First-principles data

With hybrid DFT (HSE06), we obtain for substitutional In neighboring substitutional C (In_{Si}–C_{Si}) in diamond cubic Si (in its lowest form at each charge) a ΔE^f (q = -1, EF = Ev, hydrostatic, ΔV/V0 = -1.5%) of -122 meV, a ΔE^f (q = -1, EF = Ev, hydrostatic, ΔV/V0 = +1.5%) of 115 meV, a formation energy relative to the unstrained crystal at -2% biaxial strain in the (001) plane, most stable orientation, defect charge -1, Fermi energy at the valence band edge of -310 meV, a formation energy relative to the unstrained crystal at +2% biaxial strain in the (001) plane, most stable orientation, defect charge -1, Fermi energy at the valence band edge of 14 meV, a change in defect formation energy at -1% strain under uniaxial stress along [110] for charge state -1, most favorable orientation, Fermi level at the VBM of -131 meV and a change in defect formation energy at +1% strain under uniaxial stress along [110] for charge state -1, most favorable orientation, Fermi level at the VBM of -4 meV. With hybrid DFT (HSE06), we obtain for Ru on Si's site in 4H-SiC (P63mc) (in its lowest form at each charge) (remark: not checked against measurements) a ΔE^f (q = -1, EF = Ev, hydrostatic, ΔV/V0 = -1.5%) of 133 meV, a ΔE^f (q = -1, EF = Ev, hydrostatic, ΔV/V0 = +1.5%) of -129 meV, an E_form(ε_biax = -2%) − E_form(ε_biax = 0), (001) plane, q = -1, EF = EV of 128 meV, an E_form(ε_biax = +2%) − E_form(ε_biax = 0), (001) plane, q = -1, EF = EV of -312 meV, a change in defect formation energy at -1% strain under uniaxial stress along [100] for charge state -1, most favorable orientation, Fermi level at the VBM of -28 meV and a change in defect formation energy at +1% strain under uniaxial stress along [100] for charge state -1, most favorable orientation, Fermi level at the VBM of -81 meV. Calculations on an interstitial H atom neighboring an interstitial H atom (H_{i}–H_{i}) in monoclinic HfO2 (P21/c) (in its lowest form at each charge) with hybrid DFT (HSE06) (remark: the pair may not be bound; not checked against measurements) yield a ΔE^f (q = +2, EF = Ev, hydrostatic, ΔV/V0 = -1.5%) of 12 meV, a ΔE^f (q = +2, EF = Ev, hydrostatic, ΔV/V0 = +1.5%) of -59 meV, an E_form(ε_biax = -2%) − E_form(ε_biax = 0), (001) plane, q = +2, EF = EV of 92 meV, an E_form(ε_biax = +2%) − E_form(ε_biax = 0), (001) plane, q = +2, EF = EV of -161 meV, a change in defect formation energy at -1% strain under uniaxial stress along [100], charge state +2, Fermi level at the VBM of -47 meV and a change in defect formation energy at +1% strain under uniaxial stress along [100], charge state +2, Fermi level at the VBM of 34 meV.